DFT results

Task: estimate the r2SCAN+SOC result for the (001) surface of YPdGa (Pnma) (11.3 Å film).
Answer: work function 3.14 eV

Task: estimate the r2SCAN+rVV10 result for a (101)-oriented surface of Ti$_3$MoCo$_2$ (#123) (thickness t = 11.4 Å).
Answer: calculated band gap 0.00 eV

Task: estimate the EAM (force field) result for a (010)-oriented surface of Ta$_2$Co$_3$Cu$_3$ (#8) (thickness t = 7.2 Å).
Answer: surface energy 2.04 J/m²

Q: What does DFT (LDA) give for CsTiTe$_2$ (#15) (remark: doubtful: it includes the strain energy of another functional's geometry)?
A: The formation energy is -0.84 eV per atom.

Task: estimate the PET-MAD-S 1.6 (machine-learned potential) result for Al substituting for Bi (site 1 of 2) in rhombohedral BaBiO3 (R-3) (1 in 8).
Answer: substitution energy -3.32 eV

Task: estimate the DFT-PBEsol result for Cd$_5$STe$_4$ (#160).
Answer: volume 32.2 Å³ per atom

Q: What does DFT (r2SCAN) give for a Sn$_{\mathrm{Si}}$ center in β-zirconium monosilicide (1-in-12 replacement)?
A: The substitution energy is 1.58 eV.

Task: estimate the LDA+SOC result for a neutral Mg vacancy (site 3 of 3) in Mg5HfAu6 (P-1) (24-atom cell, from the pure elements) (remark: doubtful: it includes the strain energy of another functional's geometry).
Answer: formation energy 2.32 eV

Task: estimate the DFT (r2SCAN) result for a neutral H$_{\mathrm{i}}$ center in Co$_5$Pt$_7$ (#8) (36-atom host supercell, Pt-rich regime).
Answer: formation energy 0.60 eV

Q: What does DFT-PBEsol give for a Ti$_{\mathrm{Zr}}$ center in reidite (zirconium silicate) (#88) (1-in-4 replacement)?
A: The substitution energy is 2.23 eV.

Q: What does BEEF-vdW give for a (111)-oriented surface of L1₂-ordered Pd$_3$Ag (thickness t = 11.3 Å) (remark: doubtful: it includes the strain energy of another functional's geometry)?
A: The surface energy is 1.15 J/m².

Q: What does DFT (LDA) give for Sc$_3$Zr (#187) (remark: doubtful: it includes the strain energy of another functional's geometry)?
A: The formation energy is 0.04 eV per atom.

Q: What does DFT-PBEsol give for a (10-10) film of Sc2FeCo3 (about 8 Å thick (on the ordered crystal's own axes))?
A: The work function is 3.45 eV.

Task: estimate the vdW-DF-C09 result for a Li$_{\mathrm{C}}$ center in rhombohedral graphite (carbon) (1-in-64 replacement) (remark: doubtful: it includes the strain energy of another functional's geometry).
Answer: substitution energy 6.91 eV

Q: What does DFT-PBEsol give for Mg4Au3As (R-3m)?
A: The formation energy is -0.51 eV per atom.

Q: What does WC give for a (010)-oriented surface of SnBiSe$_3$ (#11) (thickness t = 8.1 Å)?
A: The electron affinity is 3.96 eV.

Measurements on CuGe2P3 (phase not stated) find a band gap of 0.9 eV (298 K).
Q: What does hybrid DFT (HSE06) give for CuGe2P3 (Imm2) (remark: doubtful)?
A: The calculated band gap is 0.33 eV.

Q: What does PET-OMat-S (machine-learned potential) give for Y$_8$CoAu$_2$ (#12)?
A: The bulk modulus is 54 GPa.

Task: estimate the PET-MAD-S 1.6+D3(BJ) (machine-learned potential) result for a (100)-oriented surface of Fr$_2$NbSeBr$_5$ (#107) (thickness t = 15.1 Å).
Answer: surface energy 0.26 J/m²

Task: estimate the HISS+SOC result for a (110)-oriented surface of CsKSiH$_6$ (#216) (thickness t = 11.4 Å).
Answer: electron affinity 1.65 eV

Task: estimate the DFT-PBEsol result for a Hg$_{\mathrm{Ga}}$ center (3-fold site) in Ba$_5$Ga$_5$Sn (#187) (1-in-20 replacement).
Answer: substitution energy -0.02 eV

Q: What does DFT-PBEsol give for a neutral V$_{\mathrm{Si}}$ center (site 5 of 6) in SnSi$_3$ (#1) (32 atoms/cell)?
A: The calculated gap between filled and empty levels is 0.000 eV.

Q: What does MACE-MPA-0 (machine-learned potential) give for a (010)-oriented surface of strontium metasilicate (SrSiO$_3$) (#33) (thickness t = 5.6 Å)?
A: The surface energy is 0.66 J/m².

Q: What does DFT-PBEsol give for a (11$\bar{2}$0)-oriented surface of magnesium metastannate (MgSnO$_3$) (#161) (thickness t = 10.5 Å)?
A: The electron affinity is 5.66 eV.